Calculated properties

Within DFT-LDA, Sc₂SbAsS₆ [Pm] (remark: doubtful: it includes the strain energy of another functional's geometry) is found to have a ScSbS₃–ScAsS₃ mixing energy (P21/m endmembers as reference) of 6.226 meV atom⁻¹.